Simulation summary

SevenNet-0 (machine-learned potential) gives a zinc-blende ZnO(110) slab (d_slab = 4.9 Å) a surface energy of 0.88 J/m2.

GGA-PBE gives an AuGa(010) slab (Pnma) (d_slab = 5.6 Å) a surface energy of 0.70 J/m2.

PET-MAD-S 1.6 (machine-learned potential) gives the (010) surface of WIrO4 (Cmmm) (6.8 Å film) a surface energy of 1.24 J/m2.

LAK predicts that a rhombohedral yttrium oxyfluoride(0001) slab (d_slab = 18.8 Å) (remark: doubtful: it includes the strain energy of another functional's geometry) has a surface energy of 1.02 J/m2.

GGA-PBE predicts that a RuIr(11-20) slab (P-6m2) (d_slab = 9.6 Å) has a surface energy of 3.24 J/m2.

PET-OMAD-S+D3(BJ) (machine-learned potential) gives an InGaAlP3(11-20) slab (P3m1) (d_slab = 6.0 Å) a surface energy of 1.12 J/m2.

DFT-LDA predicts that a chalcopyrite ZGP(110) slab (d_slab = 3.9 Å) (remark: doubtful: it includes the strain energy of another functional's geometry) has a surface energy of 0.80 J/m2.

GGA-PBE predicts that a hexagonal rhenium diboride(10-10) slab (P63/mmc) (d_slab = 10.0 Å) (remark: doubtful: it includes the strain energy of another functional's geometry) has a surface energy of 3.42 J/m2.

r²SCAN gives an ordered In0.5Al0.5N(11-20) slab (R3m) (d_slab = 6.6 Å) a surface energy of 1.60 J/m2.

PET-MAD-S 1.6 (machine-learned potential) gives an ordered HgSe0.5Te0.5(11-20) slab (P3m1) (d_slab = 8.9 Å) a surface energy of 0.15 J/m2.

GGA-PBEsol gives a Ti2MoSi6(001) slab (C222) (d_slab = 19.4 Å) a surface energy of 2.20 J/m2.

PBE+D3(BJ) predicts that a hcp lanthanum(0001) slab (d_slab = 18.2 Å) (remark: doubtful: it includes the strain energy of another functional's geometry) has a surface energy of 0.94 J/m2.

GGA-PBEsol predicts that a cubic germanium monotelluride(100) slab (d_slab = 6.0 Å) has a surface energy of 0.19 J/m2.

GGA-PBE predicts that a Pt2CuAl6(10-10) slab (P-3m1) (d_slab = 7.2 Å) has a surface energy of 1.50 J/m2.

GGA-PBEsol predicts that a (11-20) slab of ScAlO3 (scandium aluminate) (R3c) (d_slab = 7.6 Å) has a surface energy of 1.60 J/m2.

GGA-PBE gives the (11-20) surface of Na2HCl (R-3m) (7.4 Å film) (remark: doubtful: it includes the strain energy of another functional's geometry) a surface energy of 0.27 J/m2.

GGA-PBEsol predicts that a B3BiAsSb(11-20) slab (P3m1) (d_slab = 5.5 Å) has a surface energy of 1.09 J/m2.

r²SCAN gives a (0001) slab of Ag (elemental silver) (R-3m) (d_slab = 4.9 Å) (remark: doubtful: it includes the strain energy of another functional's geometry) a surface energy of 0.91 J/m2. Measurements on Ag (Fm-3m) find a mean surface energy of 1.14 J/m² (crystal-vapour).

r²SCAN gives the (10-10) surface of SiC (P63/mmc) (9.9 Å film) (remark: doubtful: it includes the strain energy of another functional's geometry) a surface energy of 3.30 J/m2. When SiC (phase not stated) is measured, the mean surface energy is 2.8 J/m² (ceramic).

GGA-PBEsol predicts that the (100) surface of FeCoNi (I4mm) (3.7 Å film) has a surface energy of 2.74 J/m2.

r2SCAN+rVV10 gives an AuCu3-type YIn3(111) slab (Pm-3m) (d_slab = 7.9 Å) (remark: doubtful: it includes the strain energy of another functional's geometry) a surface energy of 0.93 J/m2.

r2SCAN+D3(BJ) predicts that the (010) surface of In2AlAsSb2 (Imm2) (19.8 Å film) (remark: doubtful: it includes the strain energy of another functional's geometry) has a surface energy of 0.58 J/m2.

GGA-PBE predicts that a (110) slab of zircon (ZrSiO4) (d_slab = 4.7 Å) (remark: doubtful: it includes the strain energy of another functional's geometry) has a surface energy of 1.09 J/m2.

PBEsol+D3(BJ) gives the (10-10) surface of wurtzite CdTe (P63mc) (8.1 Å film) (remark: doubtful: it includes the strain energy of another functional's geometry) a surface energy of 0.41 J/m2.